DFT results

| Crystal | Space group | Case | Theory | Density of states N(E) averaged over approximately EF ± 0.4 eV [states/eV per atom] |
|---|---|---|---|---|
| Al5InN3P3 | P3m1, trigonal | N(i)^{0} defect, supercell of 48 atoms | LDA | 0.133 |